Calculated properties

LAK on r2SCAN geometries gives an O atom (bonded to 1 Ga and 3 Zn; 3.39 Å from the defect) at an O vacancy holding one H (charge +1; as H on metal; the missing O was bonded to 2 In and 2 Zn; nearest metals In at 2.2 Å, Zn at 2.3 Å, Zn at 3.2 Å, In at 3.3 Å and Ga at 3.5 Å) in low-density amorphous structure of InGaZnO₄ at 5.24 grams per cubic centimetre (remark: such values missed their lab check; a learned potential made the glass; includes a lasting rearrangement of the glass) a quadrupole coupling C_Q of ¹⁷O of -2.72 MHz. r2SCAN predicts that an O atom (bonded to 2 Ga and 1 Zn at 1.83 to 2.05 Å) in amorphous ternary oxide containing gallium and zinc in a mole ratio of 2 to 1 (sample 2, generated by quenching, no defect introduced) (remark: such values missed their lab check; a learned potential made the glass) has a quadrupole coupling C_Q of ¹⁷O of 4.82 MHz and a field-gradient asymmetry η of 0.45. r2SCAN gives an O atom (bonded to 1 In and 3 Zn; 3.33 Å from the defect) at an O vacancy (charge 0; the missing O was bonded to 1 In, 1 Ga and 2 Zn; nearest metals Zn at 1.6 Å, Zn at 1.7 Å, In at 2.1 Å, Ga at 2.9 Å and Ga at 3.7 Å) in amorphous In-Ga-Zn oxide (In:Ga:Zn = 1:1:2) (remark: such values missed their lab check; a learned potential made the glass; includes a lasting rearrangement of the glass) a quadrupole coupling C_Q of ¹⁷O of 2.05 MHz and a field-gradient asymmetry η of 0.65. r2SCAN predicts that an O atom (bonded to 2 In and 1 Ga; 3.16 Å from the defect) (the higher in coupling of 2 such) at interstitial H (charge +1; as a hydroxyl; nearest metals In at 2.7 Å, In at 2.8 Å, In at 2.9 Å, In at 2.9 Å and In at 3.0 Å) in a-InGaZnO (In:Ga:Zn = 2:3:1) (remark: such values missed their lab check; a learned potential made the glass) has a quadrupole coupling C_Q of ¹⁷O of 6.25 MHz and a field-gradient asymmetry η of 0.28. LAK on r2SCAN geometries gives an O atom (bonded to 1 In and 3 Zn; 3.23 Å from the defect) at an O vacancy (charge 0; the missing O was bonded to 2 In and 2 Zn; nearest metals Zn at 1.7 Å, In at 1.8 Å, In at 2.1 Å, Zn at 2.9 Å and Zn at 3.5 Å) in amorphous ternary oxide containing indium and zinc in a mole ratio of 1 to 2 (remark: such values missed their lab check; a learned potential made the glass; it may ionize in a larger cell) a quadrupole coupling C_Q of ¹⁷O of 1.49 MHz. LAK on r2SCAN geometries predicts that an O atom (bonded to 1 In and 2 Ga; 3.64 Å from the defect) at interstitial H (charge -1; as a hydroxyl; nearest metals Zn at 2.3 Å, Ga at 2.5 Å, In at 2.7 Å, In at 2.7 Å and In at 2.7 Å) in a-InGaZnO (In:Ga:Zn = 3:2:1) (remark: such values missed their lab check; a learned potential made the glass; it may ionize in a larger cell; metals trap two of the electrons, and in HSE06 such forms are almost never as stable as charge +1; includes a lasting rearrangement of the glass) has a quadrupole coupling C_Q of ¹⁷O of 3.17 MHz. HSE06 on r2SCAN geometries predicts that an O atom (bonded to 1 In, 1 Ga and 2 Zn; 2.60 Å from the defect) at an O vacancy holding two H (charge +2; as one H on metal and a hydroxyl; the missing O was bonded to 1 Ga and 3 Zn; nearest metals Ga at 1.7 Å, Zn at 2.1 Å, Zn at 2.2 Å, Zn at 2.7 Å and Ga at 3.0 Å) in a-InGaZnO (In:Ga:Zn = 1:3:2) (remark: such values missed their lab check; a learned potential made the glass; includes a lasting rearrangement of the glass) has a quadrupole coupling C_Q of ¹⁷O of -3.84 MHz. HSE06 on r2SCAN geometries gives an O atom (bonded to 1 Ga and 2 Zn; to 1 Ga and 3 Zn without the defect; 3.70 Å from the defect) at an O vacancy (charge +2; the missing O was bonded to 1 Ga and 2 Zn; nearest metals Zn at 2.0 Å, Ga at 2.0 Å, Zn at 2.5 Å, Zn at 3.2 Å and Ga at 3.2 Å) in amorphous ternary oxide containing gallium and zinc in a mole ratio of 1 to 5 (remark: such values missed their lab check; a learned potential made the glass) a quadrupole coupling C_Q of ¹⁷O of 4.55 MHz. r2SCAN predicts that an O atom (bonded to 1 In, 2 Ga and 1 Zn at 1.87 to 2.42 Å) in a-InGaZnO (In:Ga:Zn = 1:3:6) (sample 4, generated by quenching, no defect introduced) (remark: such values missed their lab check; a learned potential made the glass) has a quadrupole coupling C_Q of ¹⁷O of 2.46 MHz and a field-gradient asymmetry η of 0.45. HSE06 on r2SCAN geometries gives an O atom (bonded to 3 Ga at 1.82 to 1.86 Å) in amorphous form of Ga₂O₃ (sample 3, generated by quenching, no defect introduced) (remark: such values missed their lab check; a learned potential made the glass) a quadrupole coupling C_Q of ¹⁷O of 5.18 MHz. r2SCAN with semicore states gives an O atom (bonded to 1 In, 2 Ga and 1 Zn at 1.87 to 2.32 Å) in a-InGaZnO (In:Ga:Zn = 3:1:1) (sample 4, generated by quenching, no defect introduced) (remark: such values missed their lab check; a learned potential made the glass) a quadrupole coupling C_Q of ¹⁷O of -2.05 MHz. r2SCAN gives an O atom (bonded to 2 In and 1 Ga at 1.91 to 2.19 Å) in amorphous ternary oxide containing indium and gallium in a mole ratio of 1 to 5 (sample 1, generated by quenching, no defect introduced) (remark: such values missed their lab check; a learned potential made the glass; the sign means little, as η is near 1) a quadrupole coupling C_Q of ¹⁷O of -3.89 MHz and a field-gradient asymmetry η of 0.93. r2SCAN gives an O atom (bonded to 3 In and 1 Zn; 3.33 Å from the defect) at interstitial H (charge -1; as a hydroxyl; nearest metals In at 2.6 Å, In at 2.7 Å, Zn at 2.8 Å, Ga at 2.8 Å and Zn at 3.2 Å) in a-InGaZnO (In:Ga:Zn = 2:1:1) (remark: such values missed their lab check; a learned potential made the glass; it may ionize in a larger cell; metals trap two of the electrons, and in HSE06 such forms are almost never as stable as charge +1) a quadrupole coupling C_Q of ¹⁷O of -2.71 MHz and a field-gradient asymmetry η of 0.38. HSE06 on r2SCAN geometries predicts that an O atom (bonded to 2 In and 2 Zn; 2.93 Å from the defect) at interstitial H (charge +1; as a hydroxyl; nearest metals In at 2.5 Å, In at 2.7 Å, In at 2.8 Å, Zn at 2.8 Å and In at 2.9 Å) in amorphous In-Ga-Zn oxide (In:Ga:Zn = 2:1:2) (remark: such values missed their lab check; a learned potential made the glass; includes a lasting rearrangement of the glass; the sign means little, as η is near 1) has a quadrupole coupling C_Q of ¹⁷O of 3.45 MHz. r2SCAN gives an O atom (bonded to 3 In and 1 Zn; 2.63 Å from the defect) at an O vacancy holding two H (charge +2; as one H on metal and a hydroxyl; the missing O was bonded to 4 In; nearest metals In at 1.9 Å, In at 2.2 Å, In at 2.3 Å, In at 2.3 Å and Zn at 3.5 Å) in amorphous ternary oxide containing indium and zinc in a mole ratio of 1 to 1 (remark: such values missed their lab check; a learned potential made the glass; the sign means little, as η is near 1) a quadrupole coupling C_Q of ¹⁷O of -1.24 MHz and a field-gradient asymmetry η of 0.90. r2SCAN predicts that an O atom (bonded to 1 In and 2 Ga at 1.86 to 2.23 Å) in amorphous In-Ga oxide (In:Ga = 1:1) (defect-free, quenched sample 4) (remark: such values missed their lab check; a learned potential made the glass) has a quadrupole coupling C_Q of ¹⁷O of 5.67 MHz and a field-gradient asymmetry η of 0.28.